When a Bi substitutional on Nb in NbHfTe₄ in P-3m1 (1 out of 4) is calculated with r2SCAN meta-GGA, the density of states within about 0.4 eV of the Fermi level is 0.394 states/eV per atom.